Calculated properties

Task: estimate the WC result for an ordered Cd0.5Hg0.5Te(001) slab (space group Pnma) (6.0 Å thick film) (remark: doubtful: it includes the strain energy of another functional's geometry).
Answer: E_surf 0.33 J/m^2

Q: What does r2SCAN+rVV10 give for Pt substituting for Ni in Li2NiO6I (space group R3) (substituted fraction x = 1/4)?
A: The electronic density of states near the Fermi level (within about 0.4 eV) is 0.312 states/eV per atom, the spin polarisation in the vicinity of the Fermi level is -21.63 %, the net spin magnetic moment per cell is 7.677 μ_B and the maximum spin magnetic moment on a single atom is 1.834 μ_B.

Task: estimate the HSE12 result for the (100) surface of YIrPtSi2 (space group P4/nmm) (4.1 Å film).
Answer: WF 4.42 eV

Task: estimate the HSE result for FrK2AgAu2Bi2 (space group C2/m).
Answer: computed band gap E_g 1.28 eV

Q: What does r2SCAN+rVV10 give for Sc substituting for Ti in intermetallic TiCoPtAl (space group R3m) (substituted fraction x = 1/8)?
A: The substitution energy is 0.12 eV.

Q: What does r²SCAN give for lanthanum cobalt germanide (LaCoGe2) (space group Cmcm)?
A: The length of lattice vector a is 4.322 angstrom, the unit cell dimension b is 16.77 angstrom, the lattice parameter c is 4.238 angstrom, the volumetric mass density is 7.418 g cm⁻³, the mean NN distance is 2.543 angstrom and the shortest interatomic distance is 2.301 angstrom.

Task: estimate the r2SCAN+SOC result for a neutral Tl vacancy in Tl3TaS3Se (space group R3m) (32-atom cell, from the pure elements).
Answer: formation energy E_f 1.89 eV

Task: estimate the r2SCAN0 result for Ba6Ni2SiO7 (space group P1) (intermediate pair) (remark: doubtful: it includes the strain energy of another functional's geometry).
Answer: E(pair) − E(isolated defects) -2.901 eV